Computed values

Task: estimate the DFT (r2SCAN) result for RuRhSr₂O₆ (C2/m).
Answer: volume 12.8 Å³ per atom

Task: estimate the DFT (r2SCAN) result for FeMnOTe (P2₁/m).
Answer: volume 19.0 Å³ per atom

Q: What does r2SCAN+rVV10 give for C₁₅H₁₈N₂O₂ (P1̄)?
A: The volume is 8.8 Å³ per atom.

Task: estimate the DFT (r2SCAN) result for Ga₂RuLa₆ (P6̄2m).
Answer: volume 29.1 Å³ per atom

Q: What does r2SCAN+rVV10 give for FrSn5Cl11 (C2/m)?
A: The volume is 29.9 Å³ per atom.

Q: What does DFT (r2SCAN) give for Co₆Ge₅ (C2/m)?
A: The volume is 12.3 Å³ per atom.

Task: estimate the r2SCAN+rVV10 result for ZrMgCl₆ (P3̄1c).
Answer: volume 25.4 Å³ per atom

Q: What does DFT (r2SCAN) give for CoMn₂Ge (Imm2)?
A: The volume is 13.1 Å³ per atom.

Q: What does DFT (r2SCAN) give for Hf₂N₂Se (P3̄m1)?
A: The volume is 15.0 Å³ per atom.

Q: What does DFT (r2SCAN) give for CuPt₃La₂ (Fmmm)?
A: The volume is 22.2 Å³ per atom.

Task: estimate the DFT (r2SCAN) result for CrTi₂Ge₂ (P4/mbm).
Answer: volume 15.5 Å³ per atom

Q: What does r2SCAN+U give for Ti₂Sr₂O₅ (Cmmm)?
A: The volume is 13.2 Å³ per atom.